Simulation summary

In2B3N5 [I-4m2, #119] by RPA@r2SCAN → heat of formation -0.2 eV/atom
CuAg2PO4 [P1, #1], ε_[001] = -1.6%, uniaxial by ωB97X → calculated Eg^dir 7.154 eV